Simulation summary

GaAlP2 [P-4m2, tetragonal], -0.8% equibiaxial strain in (110); LDA; strain energy Es 1.108 meV atom⁻¹; average in-plane stress (tensile positive) -1.123 GPa
NbTe2Br2 [P-1, triclinic], +1.5% equibiaxial strain in (001); rVV10; strain energy Es 3.557 meV atom⁻¹; average in-plane stress (tensile positive) 1.234 GPa